Computed values

Q: What does r2SCAN give for In3Ga12Al (space group P4/mmm)?
A: The density of electronic states at εF is 0.39 per eV per atom.

Task: estimate the r2SCAN result for Ti3NbZn4 (space group Pmmm, #47).
Answer: density of electronic states at εF 0.47 per eV per atom

Q: What does r2SCAN give for Sc4Pt2Zn3 (space group P-3m1, #164)?
A: The density of electronic states at εF is 0.63 per eV per atom.

Q: What does r2SCAN give for La2Pt4In5 (space group Fmmm, #69)?
A: The density of electronic states at εF is 0.34 per eV per atom.

Task: estimate the r2SCAN result for NaFe4Sb12 (space group Im-3).
Answer: density of electronic states at εF 0.35 per eV per atom

Q: What does r2SCAN give for MgNiPt6 (space group P4/mmm, #123)?
A: The density of electronic states at εF is 0.89 per eV per atom.

Task: estimate the r2SCAN result for Y2Zn3Si (space group Pmc2_1, #26).
Answer: density of electronic states at εF 0.27 per eV per atom

Task: estimate the r2SCAN result for Mg5Au4Zn4 (space group I4/m, #87).
Answer: density of electronic states at εF 0.26 per eV per atom

Task: estimate the r2SCAN result for Ca3Hf2TaN6 (space group C2/m, #12).
Answer: density of electronic states at εF 0.15 per eV per atom

Q: What does r2SCAN give for TaV3Ru6 (space group P2_1/m, #11)?
A: The density of electronic states at εF is 0.54 per eV per atom.

Q: What does r2SCAN give for Hf3Pd2N (space group Cmmm, #65)?
A: The density of electronic states at εF is 0.64 per eV per atom.

Task: estimate the r2SCAN+rVV10 result for LaSiBi (space group Cmcm, #63).
Answer: density of electronic states at εF 0.37 per eV per atom

Task: estimate the r2SCAN result for Nb3Fe5B2 (space group P4/mbm, #127).
Answer: density of electronic states at εF 0.33 per eV per atom

Task: estimate the r2SCAN result for BaHf3N4 (space group P63/mmc).
Answer: density of electronic states at εF 0.25 per eV per atom

Q: What does r2SCAN give for Rh5Sn3 (space group Pbam, #55)?
A: The density of electronic states at εF is 0.69 per eV per atom.

Task: estimate the r2SCAN result for Hf4SiC2 (space group Cmcm, #63).
Answer: density of electronic states at εF 0.33 per eV per atom

Q: What does r2SCAN give for Zr4ON (space group C2/c, #15)?
A: The density of electronic states at εF is 0.64 per eV per atom.

Task: estimate the r2SCAN result for InIr3Te5 (space group P2/m, #10).
Answer: density of electronic states at εF 0.22 per eV per atom

Q: What does r2SCAN give for Sc6PdGa5 (space group Cmmm, #65)?
A: The density of electronic states at εF is 0.59 per eV per atom.

Task: estimate the r2SCAN result for Sc2FeIn8 (space group P4/mmm, #123).
Answer: density of electronic states at εF 0.41 per eV per atom

Task: estimate the r2SCAN result for Y3Au2Ga (space group P4/mmm).
Answer: density of electronic states at εF 0.53 per eV per atom

Task: estimate the r2SCAN result for Sr2Nb2O5N (space group P4/mmm, #123).
Answer: density of electronic states at εF 0.19 per eV per atom

Q: What does r2SCAN give for Mg4HfPd5 (space group P4/mmm, #123)?
A: The density of electronic states at εF is 0.45 per eV per atom.

Task: estimate the r2SCAN result for LaMg5Ni (space group Cmcm, #63).
Answer: density of electronic states at εF 0.35 per eV per atom

Q: What does r2SCAN give for Hf4ZnC2N (space group R-3m, #166)?
A: The density of electronic states at εF is 0.23 per eV per atom.

Task: estimate the r2SCAN result for Ca2PtGa12 (space group P4/mmm).
Answer: density of electronic states at εF 0.26 per eV per atom

Q: What does r2SCAN give for LaPt3P (space group P4mm, #99)?
A: The density of electronic states at εF is 0.54 per eV per atom.

Q: What does r2SCAN give for La2FeRuAs2O2 (space group P-4m2)?
A: The density of electronic states at εF is 0.067 per eV per atom.

Task: estimate the r2SCAN result for Mg4Pd15Sb (space group P4/mmm, #123).
Answer: density of electronic states at εF 0.77 per eV per atom

Q: What does r2SCAN give for V2Ni9Zn (space group P4/mmm, #123)?
A: The density of electronic states at εF is 0.21 per eV per atom.

Q: What does r2SCAN give for Sc2SiSe (space group P4/mmm)?
A: The density of electronic states at εF is 0.22 per eV per atom.

Q: What does r2SCAN give for Tm8Rh5C12 (space group C2/m, #12)?
A: The density of electronic states at εF is 0.18 per eV per atom.